formula  symmetry  system  theory  remark  result
B4 ZnO  -  defect pair of Ag incorporated on the Zn sublattice and the Zn vacancy, spin-polarized, total moment 0 μB at charge state -1 and 1 μB at charge state -2  HSE06 hybrid DFT  such values missed their lab check  structural relaxation energy of the q = -1 state from the atomic positions of the q = -2 state 0.60 eV; Huang–Rhys factor in charge state -1, starting from the geometry of charge state -2 18; accepting-mode phonon energy ħΩ for charge state -1, along the -1/-2 configuration coordinate 26 meV; structural relaxation energy of the q = -2 state from the atomic positions of the q = -1 state 0.67 eV; Huang–Rhys factor in charge state -2, starting from the geometry of charge state -1 21; accepting-mode phonon energy ħΩ for charge state -2, along the -1/-2 configuration coordinate 26 meV
monoclinic HfO₂  P2₁/c  Fe interstitial, spin-polarized, total moment 4 μB at charge state +2 and 3 μB at charge state +1  DD-r2SCAN  such values missed their lab check  structural relaxation energy of the q = +2 state from the atomic positions of the q = +1 state 0.98 eV; Huang–Rhys factor in charge state +2, starting from the geometry of charge state +1 22; accepting-mode phonon energy ħΩ for charge state +2, along the +2/+1 configuration coordinate 37 meV; structural relaxation energy of the q = +1 state from the atomic positions of the q = +2 state 0.95 eV; Huang–Rhys factor in charge state +1, starting from the geometry of charge state +2 22; accepting-mode phonon energy ħΩ for charge state +1, along the +2/+1 configuration coordinate 35 meV